Q: What does r2SCAN+rVV10 give for CaCd2BeTe4 [I-4]?
A: The magnetization M is 0.0 μ_B/atom.